Computed values

| crystal | case | functional | remark | thermodynamic transition level ε(+3/+2) relative to the valence band maximum of amorphous InGaZnO4 [eV] |
|---|---|---|---|---|
| oxygen-vacancy–nitrogen complex near the amorphous SiO2/amorphous InGaZnO4 interface (model no. 2) | 1.7 Å into the a-SiO2 from interface 1 | HISS | one site in one model; one charge is only metastable; includes a wider rearrangement of the stack; the same calculation in HSE06 missed its lab check | -0.04 |